Simulation summary

With r2SCAN, we obtain for interstitial F at the metastable form of the coincidence interface of RuAl(110) with O-terminated α-quartz SiO2(0001) (one solute atom per 1.26 nm², matched at 10:6 surface cells, rotated by 0°, SiO2 strained by 1.1% and -1%) (remark: not checked against measurements; an idealized interface, with no sites tried inside the SiO2; the partner has distorted; the clean interface may be only metastable; may not be fully relaxed; the host has moments that may be an artifact; the interface was relaxed in a higher electronic state) a minimum segregation energy over all sites, referenced to an interstitial site in bulk RuAl (negative = attractive) of -5.26 eV.
Calculations on interstitial H at the coincidence interface of RuAl(110) with Ti(0001) (one solute atom per 1.26 nm², matched at 10:18 surface cells, rotated by 5.3°, Ti strained by -2.2% and -4.2%) with RPBE (remark: not checked against measurements; an idealized interface, with no sites tried inside the Ti) yield a minimum segregation energy over all sites, referenced to an interstitial site in bulk RuAl (negative = attractive) of -0.77 eV.
Calculations on interstitial C at the coincidence interface of RuAl(110) with Si-terminated 3C-SiC(111) (solute at the most stable interstitial site, one per 1.64 nm², 13:20 coincidence cell, 16.1° rotation, SiC strained by 0.8% and -1.3%) with r2SCAN (remark: not checked against measurements; an idealized interface, with no sites tried inside the SiC; the host has moments that may be an artifact) yield a segregation energy, E_seg, with the solute at an interstitial site in bulk RuAl as reference (negative for attraction) of -0.17 eV.
Calculations on interstitial O at the Σ7 (321)[-111] symmetric tilt grain boundary in CsCl-type RuAl (most stable interstitial site, solute coverage of 1 atom per 1.00 nm²) with r2SCAN (remark: not checked against measurements) yield a segregation energy, E_seg, with the solute at an interstitial site in bulk RuAl as reference (negative for attraction) of -1.01 eV.
Calculations on interstitial H at the coincidence interface of RuAl(110) with Ti-terminated TiN(111) (solute at the most stable interstitial site, one per 1.64 nm², 13:21 coincidence cell, 11.3° rotation, TiN strained by 1.7% and -1.2%) with r2SCAN (remark: not checked against measurements; an idealized interface, with no sites tried inside the TiN) yield a segregation energy, E_seg, with the solute at an interstitial site in bulk RuAl as reference (negative for attraction) of -0.63 eV.
Calculations on interstitial C at the coincidence interface of RuAl(110) with Ta-terminated WC-type TaN(0001) (one solute atom per 1.51 nm², matched at 6:10 surface cells, rotated by 24.7°, TaN strained by 1.6% and -0.5%) with PBEsol (remark: not checked against measurements; an idealized interface, with no sites tried inside the TaN) yield a minimum segregation energy over all sites, referenced to an interstitial site in bulk RuAl (negative = attractive) of -1.29 eV.